DFT results

According to optB86b-vdW, an α-In₂Se₃-type In₂S₃ bilayer with the fourfold sides facing outward, sliding AbBcA BaCcB → AbBcA CbAaC (stacking sequence read from the bottom up, capital letters denote anions) (remark: not checked against measurements; a layer's own planes slip at some shifts, so it may keep its form only by symmetry) has a peak interlayer shear stress of 391 MPa.